Formula  Case  Functional  Remark  X-ray absorption onset E_onset at the O K edge (0.25 Mb criterion) [eV]  E_centroid (O K-edge XAS, 528–548 eV) [eV]  X-ray absorption peak energy E_p (O K edge, 1st of 2 peaks) [eV]  O K-edge XAS peak position (peak 2 of 2) [eV]
InGaZnO4 in the amorphous phase  O atom (neighbours Ga at 1.79 Å (which has 4 O), Zn at 1.93 Å (4 O), Zn at 1.94 Å (4 O)), no defects, quench #8, broadening = 1 eV, energy calibrated to expt. ZnO peak  r²SCAN with a full core hole  such values missed their lab check; a learned potential made the glass  532.27  538.60  537.6  545.7